Computed values

We ran r2SCAN+rVV10 on a film of α-Tl (10-10) on orthorhombic Bi2SiO5 (100) and found that its shortest distance across is 2.51 Å and its interface dipole is -0.643 eV. When a film of pyrite CuS2 (110) on cubic Sc2O3 (110) is calculated with r2SCAN+rVV10, the shortest distance across is 1.61 Å and the interface dipole is 1.29 eV. We ran r2SCAN+rVV10 on a film of B1 ErAs (100) on anti-K2NiF4-type Ca4Bi2O (001) and found that its shortest distance across is 3.00 Å and its interface dipole is 0.470 eV. We ran HSE06 with spin–orbit coupling on Al0.5625Ga0.4375N/Al0.0625Ga0.9375N on GaN(0001) and found that its electron barrier from the first layer into the second is -0.585 eV, its calculated first layer's gap is 4.22 eV and its calculated second layer's gap is 3.35 eV. When the monoclinic InGa3N4 (010) [wurtzite (11-20)]/tetragonal BiOBr (001) heterojunction is calculated with r2SCAN+rVV10 with HSE06 band edges, the valence offset (film less substrate) is 2.20 eV and the conduction offset (film less substrate) is 1.60 eV. When the monoclinic ScNbO4 (110)/half-Heusler LiAlGe (110) heterojunction, fit 2 is calculated with r2SCAN+rVV10 with HSE06 band edges, the valence offset (film less substrate) is -4.80 eV and the conduction offset (film less substrate) is 0.0150 eV. We ran r2SCAN+rVV10 with HSE06 band edges on CuPd (110) on SrF2 (110) and found that its electron barrier is 4.42 eV. When SiO2/HfO2 (amorphous, oxide dipole layer with La/Mg = 50/50) is calculated with DFT-r2SCAN (remark: a learned potential made the glass), the added thickness is 2.19 Å and the energy per cation from its crystalline oxide is -0.258 eV. We ran r2SCAN+rVV10 on R-3c Cr2O3(01-12) on I-42d CuInSe2(101) and found that its work of separation is 0.672 J/m², its shortest distance across is 2.14 Å and its interface dipole is -0.449 eV. When a film of cubic perovskite KMgH3 (110) on tetragonal CuGaSe2 (110) is calculated with r2SCAN+rVV10, the work of separation is 1.02 J/m², the shortest distance across is 1.60 Å and the interface dipole is -1.77 eV. We ran r2SCAN+rVV10 on a film of cubic NiAl (111) on tetragonal Ga2Te5 (100) (remark: this method failed a lab check: work of separation) and found that its work of separation is 1.67 J/m². We ran r2SCAN+rVV10 on a film of tetragonal FePt (001) on orthorhombic Ba2PdF6 (100) (remark: this method failed a lab check: work of separation) and found that its work of separation is 1.28 J/m². When a film of cubic ScAl3 (100) on monoclinic ZrSe3 (001) is calculated with r2SCAN+rVV10 (remark: this method failed a lab check: work of separation), the work of separation is 1.18 J/m². When Fm-3m BaS(100) on I41/amd HfSiO4(110) is calculated with r2SCAN+rVV10 with HSE06 band edges, the valence offset (film less substrate) is 4.14 eV and the conduction offset (film less substrate) is -0.0871 eV. When the Zr (0001)–ML GeS interface is calculated with r2SCAN+rVV10 with HSE06 band edges (remark: the sheet didn't stay whole; this method failed a lab check: a barrier's change between two contacts, against spectra), the electron barrier is 1.20 eV and the hole barrier is 1.20 eV. When a (101) slab of MnNi2 (Immm) is calculated with DFT-r2SCAN, the surface energy is 1.95 J/m2.